clean (001)-oriented monoclinic HfO2 surface, surface Hf atom (bonded to 6 O, and to O of the adsorbate; 1.2 Å below the adsorbate-free surface's top heavy atom) beside adsorbed atomic O, coverage 0.95 × 10¹⁴ cm⁻² | HSE06 ΔSCF on r²SCAN+rVV10 geometries (remark: its lab check passed, but had no case like this; the surface is metastable, as it has a lower form; its calibration, in a metal, may not carry over; less sure for a transition metal in a compound) | EB(Hf 4f7/2) (adsorbate-free surface E_vac = 0, calibrated to one experimental line): 22.08 eV